Computed values

monoclinic Be4ReN5 in Cc, #9 | DD-r2SCANH with spin-orbit coupling | minimum direct energy gap less the fundamental gap with the dielectric-dependent hybrid DD-r²SCANH 0.12 eV